r2SCAN + T-matrix and Boltzmann transport run on 3C-SiC, point defect Fe_{Si}, q = +1, S = 1/2, no scattering by free electrons or holes (remark: this method missed its lab check on dopants that give free carriers; the defect's scattering is probably a little low; leaves out scattering by the defect's spin or reorientation; may not be converged in the phonon mesh) finished: defect concentration at which κ_latt(300 K) is 10% below its defect-free value = 5.9e+18 per cm³, defect concentration at which κ_latt(300 K) is 50% below its defect-free value = 1.3e+20 per cm³
HSE06 (partly with r2SCAN force constants) + T-matrix and Boltzmann transport run on c-Si, point defect Fe_{i}, +1 charge state with 3 unpaired e⁻, excluding scattering by free carriers (remark: the same calculation in r2SCAN missed its lab check on dopants that give free carriers; leaves out scattering by the defect's spin or reorientation; rough, as its electronic state depends on the k-points) finished: defect concentration at which κ_latt(300 K) is 10% below its defect-free value = 4.5e+18 per cm³, defect concentration at which κ_latt(300 K) is 50% below its defect-free value = 9.1e+19 per cm³
r2SCAN + T-matrix and Boltzmann transport run on diamond-cubic Ge, point defect H_{i}, charge state -1, free-carrier scattering neglected (remark: this method missed its lab check on dopants that give free carriers) finished: defect concentration at which κ_latt(300 K) is 10% below its defect-free value = 2.3e+19 per cm³, defect concentration at which κ_latt(300 K) is 50% below its defect-free value = 4.2e+20 per cm³
PBEsol (partly with r2SCAN force constants) + T-matrix and Boltzmann transport run on wurtzite InN [P6_3mc, hexagonal], point defect Ge_{In}, direction-averaged, defect charge +1, carrier-phonon scattering not included (remark: the same calculation in r2SCAN missed its lab check on dopants that give free carriers; the defect's scattering is probably a little low; the host's gap nearly or wholly closes in this functional) finished: defect concentration at which κ_latt(300 K) is 10% below its defect-free value = 9e+18 per cm³, defect concentration at which κ_latt(300 K) is 50% below its defect-free value = 1.9e+20 per cm³
r2SCAN + T-matrix and Boltzmann transport run on monoclinic Ga2O3, point defect Er_{Ga}, Ga(oct) site, charge state 0, directional average (remark: this method missed its lab check) finished: defect concentration at which κ_latt(300 K) is 10% below its defect-free value = 2.2e+19 per cm³, defect concentration at which κ_latt(300 K) is 50% below its defect-free value = 5.3e+20 per cm³
HSE06 (partly with r2SCAN force constants) + T-matrix and Boltzmann transport run on cubic diamond (C), point defect N_{i}, charge state +1, free-carrier scattering neglected (remark: the same calculation in r2SCAN missed its lab check on dopants that give free carriers; from a small supercell, whose images affect the defect strongly) finished: defect concentration at which κ_latt(300 K) is 10% below its defect-free value = 1.2e+18 per cm³, defect concentration at which κ_latt(300 K) is 50% below its defect-free value = 1.7e+19 per cm³
PBEsol (partly with r2SCAN force constants) + T-matrix and Boltzmann transport run on zinc-blende AlP [F-43m], S on P's site, charge +1, no free-carrier scattering (remark: the same calculation in r2SCAN missed its lab check on dopants that give free carriers; the defect's scattering is probably a little low) finished: defect concentration at which κ_latt(300 K) is 10% below its defect-free value = 2.1e+20 per cm³
HSE06 (partly with r2SCAN force constants) + T-matrix and Boltzmann transport run on hexagonal GaN, point defect Fe_{Ga}, q = +1, 4 unpaired e⁻, directional avg., excl. free-carrier scattering (remark: the same calculation in r2SCAN missed its lab check on dopants that give free carriers; the defect's scattering is probably a little low; leaves out scattering by the defect's spin or reorientation; from a small supercell, whose images affect the defect strongly) finished: defect concentration at which κ_latt(300 K) is 10% below its defect-free value = 1.6e+19 per cm³, defect concentration at which κ_latt(300 K) is 50% below its defect-free value = 2.1e+20 per cm³
PBEsol (partly with r2SCAN force constants) + T-matrix and Boltzmann transport run on zinc-blende InAs, point defect Sn_{In}, charge state +1, free-carrier scattering neglected (remark: the same calculation in r2SCAN missed its lab check on dopants that give free carriers; the defect's scattering is probably a little low; the host's gap nearly or wholly closes in this functional) finished: defect concentration at which κ_latt(300 K) is 10% below its defect-free value = 1.2e+20 per cm³
HSE06 (partly with r2SCAN force constants) + T-matrix and Boltzmann transport run on α-Al2O3, point defect Ge_{Al}, q = -3, Ge displaced from the lattice site, without electron-phonon scattering, isotropic average (remark: the same calculation in r2SCAN missed its lab check on dopants that give free carriers; the defect's scattering is probably a little low; may not be converged in the phonon mesh) finished: defect concentration at which κ_latt(300 K) is 10% below its defect-free value = 9.9e+18 per cm³, defect concentration at which κ_latt(300 K) is 50% below its defect-free value = 1.6e+20 per cm³
PBEsol (partly with r2SCAN force constants) + T-matrix and Boltzmann transport run on zinc-blende GaAs [F-43m, cubic], point defect S_{As}, charge state +1, free-carrier scattering neglected (remark: the same calculation in r2SCAN missed its lab check on dopants that give free carriers; the defect's scattering is probably a little low) finished: defect concentration at which κ_latt(300 K) is 10% below its defect-free value = 7.1e+19 per cm³
HSE06 (partly with r2SCAN force constants) + T-matrix and Boltzmann transport run on zinc indium gallium oxide (ZnInGaO4) [R3m, rhombohedral], point defect Pt_{Zn}, ordered cell, q = +2, 2 unpaired spins, no phonon-electron scattering, isotropic average (remark: the same calculation in r2SCAN missed its lab check on dopants that give free carriers; the defect's scattering is probably a little low; leaves out scattering by the defect's spin or reorientation; the real, disordered material conducts heat much less well) finished: defect concentration at which κ_latt(300 K) is 10% below its defect-free value = 9.2e+18 per cm³, defect concentration at which κ_latt(300 K) is 50% below its defect-free value = 2e+20 per cm³
HSE06 (partly with r2SCAN force constants) + T-matrix and Boltzmann transport run on c-BN, point defect S_{N}, charge state +1, free-carrier scattering neglected (remark: the same calculation in r2SCAN missed its lab check on dopants that give free carriers; the defect's scattering is probably a little low) finished: defect concentration at which κ_latt(300 K) is 10% below its defect-free value = 1.1e+19 per cm³, defect concentration at which κ_latt(300 K) is 50% below its defect-free value = 2.2e+20 per cm³
r2SCAN + T-matrix and Boltzmann transport run on zincite (ZnO), point defect H_{O}, direction-averaged, defect charge +1, carrier-phonon scattering not included (remark: this method missed its lab check on dopants that give free carriers; the defect's scattering is probably a little low; rough, as an atom is too loosely held to be harmonic) finished: defect concentration at which κ_latt(300 K) is 10% below its defect-free value = 8.7e+18 per cm³, defect concentration at which κ_latt(300 K) is 50% below its defect-free value = 1.3e+20 per cm³
PBEsol (partly with r2SCAN force constants) + T-matrix and Boltzmann transport run on zinc-blende GeSi, point defect Ca_{Si}, chemically ordered cell, net defect charge -2, Ca relaxes away from the substitutional site, carrier scattering of phonons omitted (remark: the same calculation in r2SCAN missed its lab check on dopants that give free carriers; from a small supercell, whose images affect the defect strongly; the real, disordered material conducts heat much less well; rough, as an atom is too loosely held to be harmonic) finished: defect concentration at which κ_latt(300 K) is 10% below its defect-free value = 1e+18 per cm³, defect concentration at which κ_latt(300 K) is 50% below its defect-free value = 2e+19 per cm³
r2SCAN + T-matrix and Boltzmann transport run on zinc-blende AlAs [F-43m, cubic], point defect W_{Al}, +1 charge state with 2 unpaired e⁻, excluding scattering by free carriers (remark: this method missed its lab check on dopants that give free carriers; the defect's scattering is probably a little low; leaves out scattering by the defect's spin or reorientation) finished: defect concentration at which κ_latt(300 K) is 10% below its defect-free value = 1.9e+18 per cm³, defect concentration at which κ_latt(300 K) is 50% below its defect-free value = 3e+19 per cm³
PBEsol (partly with r2SCAN force constants) + T-matrix and Boltzmann transport run on rutile GeO2 [P42/mnm], In on Ge's site, charge -1, no free-carrier scattering, averaged over directions (remark: the same calculation in r2SCAN missed its lab check on dopants that give free carriers; the defect's scattering is probably a little low) finished: defect concentration at which κ_latt(300 K) is 10% below its defect-free value = 3.4e+19 per cm³, defect concentration at which κ_latt(300 K) is 50% below its defect-free value = 6.1e+20 per cm³
PBEsol (partly with r2SCAN force constants) + T-matrix and Boltzmann transport run on rutile SnO2 [P4_2/mnm, tetragonal], point defect C_{Sn}, direction-averaged, neutral vacancy-interstitial-type complex with carbon off-center (remark: the same calculation in r2SCAN missed its lab check) finished: defect concentration at which κ_latt(300 K) is 10% below its defect-free value = 8.1e+18 per cm³, defect concentration at which κ_latt(300 K) is 50% below its defect-free value = 1.1e+20 per cm³
r2SCAN + T-matrix and Boltzmann transport run on cubic BAs [F-43m, cubic], point defect Ni_{B}, -1 charge state with 2 unpaired e⁻, excluding scattering by free carriers (remark: this method missed its lab check on dopants that give free carriers; leaves out scattering by the defect's spin or reorientation) finished: defect concentration at which κ_latt(300 K) is 10% below its defect-free value = 4e+17 per cm³, defect concentration at which κ_latt(300 K) is 50% below its defect-free value = 4.2e+18 per cm³
r2SCAN + T-matrix and Boltzmann transport run on rock-salt MgO, oxygen vacancies, zero net charge (remark: this method missed its lab check; the change in the bonds probably reaches beyond the atoms calculated; a lower structure may have been missed; this charge state may not be the stable one) finished: defect concentration at which κ_latt(300 K) is 10% below its defect-free value = 1.5e+20 per cm³
r2SCAN + T-matrix and Boltzmann transport run on bixbyite In2O3 [Ia-3, cubic], indium vacancies, In position of site symmetry S6, defect charge -3, electron-phonon scattering not included (remark: this method missed its lab check on dopants that give free carriers; the defect's scattering is probably a little low; a lower structure may have been missed; this charge state may not be the stable one) finished: defect concentration at which κ_latt(300 K) is 10% below its defect-free value = 1.9e+19 per cm³, defect concentration at which κ_latt(300 K) is 50% below its defect-free value = 2.9e+20 per cm³
PBEsol (partly with r2SCAN force constants) + T-matrix and Boltzmann transport run on AlSb [F-43m], Ga on Al's site, neutral (remark: the same calculation in r2SCAN missed its lab check) finished: defect concentration at which κ_latt(300 K) is 10% below its defect-free value = 4.9e+19 per cm³, defect concentration at which κ_latt(300 K) is 50% below its defect-free value = 7.7e+20 per cm³
r2SCAN + T-matrix and Boltzmann transport run on ZB InP, point defect Au_{In}, charge state -2, free-carrier scattering neglected (remark: this method missed its lab check on dopants that give free carriers; the defect's scattering is probably a little low) finished: defect concentration at which κ_latt(300 K) is 10% below its defect-free value = 1.1e+18 per cm³, defect concentration at which κ_latt(300 K) is 50% below its defect-free value = 3.3e+19 per cm³
HSE06 (partly with r2SCAN force constants) + T-matrix and Boltzmann transport run on β-Si3N4, point defect Li_{i}, direction-averaged, defect charge +1, carrier-phonon scattering not included (remark: the same calculation in r2SCAN missed its lab check on dopants that give free carriers; the defect's scattering is probably a little low; this method makes the pure crystal's conductivity far too high; a defect's relative effect may be much too large; rough, as an atom is too loosely held to be harmonic) finished: defect concentration at which κ_latt(300 K) is 10% below its defect-free value = 6e+19 per cm³